Task: estimate the PBEsol result for In3AlP4 (R-3m) (+1.5% uniaxial strain along [0001]).
Answer: volume 19.3 Å³ per atom